Simulation summary

[DFT (PBEsol)] barium gold zinc silicide (BaAuZn₂Si) (I4mm, no. 107) (remark: without LO-TO splitting): ω_max(Γ) = 263 cm⁻¹
[DFT (PBEsol)] calcium indium germanide (CaIn₂Ge₂) (P3̄m1, no. 164) (remark: without LO-TO splitting): ω_max(Γ) = 189 cm⁻¹